Simulation summary

At the HSE level, the (10-11) surface of CaMg3 (space group P63/mmc) (7.9 Å film) (remark: doubtful: it includes the strain energy of another functional's geometry) shows a surface energy σ of 0.7 J/m².